First-principles data

Compound  Space group  System  Theory  Remark  Result
BiTeO4  C2, #5  vacancy on the O sublattice (V_O), 4c site (0.1, 0.3, 0.36)  HSE06 hybrid DFT  -  (2+/0) charge transition level above the VBM 1.58 eV; (2+/0) charge transition level below the CBM 2.16 eV
4H-SiC  -  native C interstitial neighboring substitutional Mg on the Si site (C_i–Mg_Si)  HSE06 hybrid DFT  Mg_Si–C_i(+2) can rearrange into a lower defect; Mg_Si–C_i can rearrange into a lower defect  binding energy of the complex ((Mg_Si-C_i)^{••} from Mg_Si^{×} + C_i^{••}, positive means attraction) 2.68 eV
CsK2Ho(PO4)2  P-3m1, #164  H at an interstitial site (H_i)  HSE06 hybrid DFT  4f levels left out  (+/-) charge transition level above the VBM 4.77 eV; (+/-) charge transition level below the CBM 2.03 eV
SrBi2O6  P63/mcm  (0001) surface, ending in half a plane of Sr over 3 O  r2SCAN meta-GGA  -  isotropic part of the surface stress tensor (positive for tension) -1.3 N/m
La3ZnAlS7  P63, #173  (11-20) slab, La termination above S, from the bulk band edges  r2SCAN meta-GGA  -  EA 1.77 eV
ordered In0.5Al0.5P  P-4m2, #115  substitutional Sn on the In site (Sn_In), at the allowed chemical potentials that minimize its formation energy  r²SCAN with HSE06 band edges  further charges may be stable  defect formation energy ΔH_D,q (q = +1, E_F = E_V) -0.99 eV; defect formation energy ΔH_D,q (q = -1, E_F = E_V) 3.49 eV
zircon-type ScAsO4  -  excess electron self-trapped as a small polaron  r2SCAN meta-GGA  -  polaron binding energy 0.73 eV; trap level below the conduction band edge 2.80 eV; lattice deformation energy 2.07 eV; activation energy for hopping 0.73 eV
GaN  -  native Ga interstitial neighboring substitutional In on the Ga site (Ga_i–In_Ga)  HSE06 hybrid DFT  -  metastable (3+/2+) charge transition level above the VBM 2.04 eV; metastable (3+/2+) charge transition level below the CBM 1.16 eV; metastable (2+/+) charge transition level above the VBM 1.98 eV; metastable (2+/+) charge transition level below the CBM 1.22 eV
In0.767Pb0.233Te  Fm-3m, #225  random substitutional alloy  r²SCAN+rVV10  -  formation energy -0.39 eV atom⁻¹
ZrGe2  Cmcm, #63  (010) slab, Ge termination above Zr  r2SCAN meta-GGA  -  E_surf 1.36 J m-2
ZrS2.667Se0.333  P21/m, #11  random substitutional alloy  HSE06 hybrid DFT  -  theoretical band gap E_g 1.94 eV
ordered Ge0.75Si0.25  P-4m2, #115  (101) slab, half a plane of Ge termination above GeSi, from the bulk band edges  HSE06 hybrid DFT  -  EA 4.05 eV
ZrSe3  Cmcm, #63  (130) slab, Se termination above Se and ZrSe, from the bulk band edges  HSE06 hybrid DFT  -  EA 4.63 eV
LaIrSi  P213, #198  (110) slab, La termination above LaIrSi  r2SCAN meta-GGA  -  E_surf 1.38 J m-2
ZrO2  Pca21  Cu on Zr's site  HSE06 hybrid DFT  further charges may be stable  E_ZPL (hole capture, initial charge -3) 3.83 eV; reorganisation energy λ for hole capture by a centre of charge -3 1.62 eV; mean phonon energy ħω for hole capture at q = -3 50 meV; Huang–Rhys factor (lower bound) for hole capture in the -3 charge state 32.5; classical activation barrier to radiationless hole capture at a centre of charge -3 0.75 eV; photoluminescence peak energy for radiative recombination of a valence-band hole with the defect in charge state -3 2.21 eV
In2Si2O7  C2/m  interstitial Si  DD-RSH-CAM  further charges may be stable  (4+/2+) charge transition level above the VBM 3.88 eV; (4+/2+) charge transition level below the CBM 2.65 eV; (2+/0) charge transition level above the VBM 5.19 eV; (2+/0) charge transition level below the CBM 1.34 eV
beta-ThCl4  -  vacancy on the Cl sublattice (V_Cl)  r²SCAN+rVV10 with HSE06 band edges  further charges may be stable  (+/0) charge transition level above the VBM 4.09 eV; (+/0) charge transition level below the CBM 1.23 eV
Ba2BiInSe5  Cmc21, #36  vacancy on the In sublattice (V_In)  r²SCAN+rVV10 with HSE06 band edges  further charges may be stable  photoluminescence linewidth at 300 K for recombination of a valence-band hole with the defect in charge state -3 0.31 eV
Ga2GeO5  Cmcm, #63  vacancy on the Ga sublattice (V_Ga), at the allowed chemical potentials that minimize its formation energy  r²SCAN with HSE06 band edges  -  defect formation energy ΔH_D,q (q = +3, E_F = E_V) 0.51 eV; defect formation energy ΔH_D,q (q = +2, E_F = E_V) 2.19 eV; defect formation energy ΔH_D,q (q = +1, E_F = E_V) 3.58 eV; defect formation energy ΔH_D,q (q = 0, E_F = E_V) 5.10 eV; defect formation energy ΔH_D,q (q = -2, E_F = E_V) 8.65 eV; defect formation energy ΔH_D,q (q = -3, E_F = E_V) 11.41 eV
sillimanite (Al2SiO5)  -  vacancy on the Al sublattice (V_Al), at (0, 0, 0), Wyckoff 4a  r²SCAN with HSE06 band edges  -  emission linewidth at 300 K for electron capture by the -2 charge state 0.84 eV
ordered Ba0.75Sr0.25O  Cmmm, #65  (130) slab, half a plane of Ba termination above O, from the bulk band edges  HSE06 hybrid DFT  -  valence band maximum below the vacuum level 3.13 eV
ordered Mg0.25Zn0.75S  P-43m, #215  substitutional Li on the Zn site (Li_Zn), at the allowed chemical potentials that minimize its formation energy  r²SCAN with HSE06 band edges  further charges may be stable  formation energy for E_F in the middle of the band gap -0.01 eV
BaHfN2  P4/nmm  (101) surface, ending in Ba over N, from the bulk band edges  HSE06 hybrid DFT  -  EA 0.68 eV
Sr2ZnP2  Ibam, #72  native P interstitial (P_i)  r²SCAN+rVV10 with HSE06 band edges  -  E_ZPL (hole capture, initial charge 0) 0.78 eV; reorganisation energy λ for hole capture by a centre of charge 0 0.71 eV; mean phonon energy ħω for hole capture at q = 0 26 meV; Huang–Rhys factor (lower bound) for hole capture in the 0 charge state 27.3; classical activation barrier to radiationless hole capture at a centre of charge 0 0.00 eV